Calculated properties

Compound  Space group  System  Theory  Remark  Result
SnGe3C2  P3m1  -1.6% biaxial strain in the (0001) plane  GGA-PBEsol  -  average volume per atom 16.4 A^3/atom
Ba<sub>2</sub>ErPO<sub>6</sub>  Fm-3m  +1.6% uniaxial strain parallel to [110]  GGA-PBEsol  -  average volume per atom 12.7 A^3/atom
RbTlCuAuI<sub>4</sub>  C2  +1% uniaxial strain parallel to [100]  HSE06+BSE  -  binding energy E<sub>b</sub> of the lowest-energy direct exciton 1.268 eV
Cs<sub>3</sub>Ag<sub>3</sub>Sb<sub>2</sub>  R-3m  -  GGA-PBEsol  without LO-TO splitting  highest-frequency Γ mode without LO–TO splitting 200 cm^-1
SiGe<sub>7</sub>  I-42m  -  r2SCAN+rVV10+SOC  -  calculated minimum direct band gap 0.769 eV
Mg<sub>2</sub>PtZn  P4/mmm  -  GGA-PBEsol  -  elastic Debye temperature θ<sub>D</sub> 269.3 K
TiAg<sub>3</sub>  P6<sub>3</sub>/mmc  -1% isotropic strain within the (0001) plane  EAM (force field)  -  lowest optical-branch frequency at the BZ center (negative for an imaginary mode) 71.77 cm^-1
InAlSe3  C2/m  at 1.5 GPa  HSE06+D3(BJ)  -  lowest optical-branch frequency at the BZ center (negative for an imaginary mode) 41.99 cm^-1